{"formula": "CaMgCu (100)", "sg": "P4/nmm", "case": "4.2 Å film", "xc": "PBEsol", "remark": "doubtful", "DOS within ~0.2 eV of E_F [states/eV per atom]": 0.508}
{"formula": "BaNiSi", "sg": "P4/nmm", "case": "(100) surface, 6.0 Å film", "xc": "TM", "DOS within ~0.2 eV of E_F [states/eV per atom]": 0.716}
{"formula": "MgRh2Zn2", "case": "(100) film, about 14 Å thick (on the ordered crystal's own axes)", "xc": "HSE06", "DOS within ~0.2 eV of E_F [states/eV per atom]": 0.280}
{"formula": "TiTa2Ge3Si3 (001)", "sg": "C2", "case": "6.7 Å film", "xc": "LDA", "DOS within ~0.2 eV of E_F [states/eV per atom]": 0.935}
{"formula": "MgHfZn", "sg": "P4/nmm", "case": "(100) surface, 4.8 Å film", "xc": "optB88-vdW", "DOS within ~0.2 eV of E_F [states/eV per atom]": 0.364}
{"formula": "SrPdAl3", "sg": "I4mm", "xc": "HSE06", "DOS within ~0.2 eV of E_F [states/eV per atom]": 0.372}
{"formula": "Heusler HfNi2Al", "sg": "Fm-3m", "case": "(110) surface, 6.4 Å film", "xc": "HSE12s+SOC", "DOS within ~0.2 eV of E_F [states/eV per atom]": 0.374}
{"formula": "Fe7Co2 (10-10)", "sg": "P-3m1", "case": "3.4 Å film", "xc": "HSE03", "DOS within ~0.2 eV of E_F [states/eV per atom]": 0.363, "spin polarisation in the vicinity of the Fermi level [%]": -21.07, "largest on-site spin moment [μ_B]": 3.228}
{"formula": "Ti5Mo", "sg": "P-1", "case": "(001) surface, 13.2 Å film", "xc": "PBEsol", "DOS within ~0.2 eV of E_F [states/eV per atom]": 1.506}
{"formula": "HfZrSbAs", "sg": "P-3m1", "xc": "HSE06", "DOS within ~0.2 eV of E_F [states/eV per atom]": 0.200}
{"formula": "V2Co2Au (100)", "sg": "P4/mbm", "case": "13.6 Å film", "xc": "PBEsol", "remark": "doubtful: the cells may be in different spin or electronic states, so their differences needn't come from the stated change", "DOS within ~0.2 eV of E_F [states/eV per atom]": 1.305}
{"formula": "La3PAs2", "sg": "Immm", "xc": "BEEF-vdW", "DOS within ~0.2 eV of E_F [states/eV per atom]": 0.058}
{"formula": "ZrPt8 (100)", "sg": "I4/mmm", "case": "8.4 Å film", "xc": "vdW-DF3-opt1", "remark": "doubtful", "DOS within ~0.2 eV of E_F [states/eV per atom]": 1.241}
{"formula": "MgPd2 (001)", "sg": "Pnma", "case": "16.2 Å film", "xc": "r2SCAN", "DOS within ~0.2 eV of E_F [states/eV per atom]": 0.351}
{"formula": "AuCu2Zn", "case": "(100) film, about 8 Å thick, with Hg for the outermost Au", "xc": "PBEsol", "remark": "doubtful", "DOS within ~0.2 eV of E_F [states/eV per atom]": 0.284}
{"formula": "USi3", "sg": "Pm-3m", "xc": "PBEsol", "DOS within ~0.2 eV of E_F [states/eV per atom]": 0.770, "⟨v_F⟩ [10⁵ m/s]": 4.402}
{"formula": "ScZnIn (11-20)", "sg": "P63mc", "case": "4.5 Å film", "xc": "BEEF-vdW", "DOS within ~0.2 eV of E_F [states/eV per atom]": 0.816}
{"formula": "FePd5", "case": "(010) film, about 11 Å thick", "xc": "HSE03", "DOS within ~0.2 eV of E_F [states/eV per atom]": 0.509, "spin polarisation in the vicinity of the Fermi level [%]": -66.41, "largest on-site spin moment [μ_B]": 3.832}
{"formula": "HfNiSi2", "sg": "P4/nmm", "case": "(100) surface, 11.0 Å film", "xc": "PBEsol", "DOS within ~0.2 eV of E_F [states/eV per atom]": 0.560}
{"formula": "NiAl4", "sg": "I4/mmm", "xc": "LDA", "DOS within ~0.2 eV of E_F [states/eV per atom]": 0.319}
{"formula": "Zr2NiSi2", "sg": "C2/m", "case": "(010) surface, 7.7 Å film", "xc": "LDA", "DOS within ~0.2 eV of E_F [states/eV per atom]": 0.767}
{"formula": "Sc5Sb4S (001)", "sg": "I4/mmm", "case": "14.2 Å film", "xc": "PBEsol", "DOS within ~0.2 eV of E_F [states/eV per atom]": 0.294}
{"formula": "KAgF3 (100)", "sg": "Pnma", "case": "12.3 Å film", "xc": "LDA", "DOS within ~0.2 eV of E_F [states/eV per atom]": 0.237}
{"formula": "Nb5Ru3", "sg": "P4/mmm", "xc": "r2SCAN", "DOS within ~0.2 eV of E_F [states/eV per atom]": 1.075}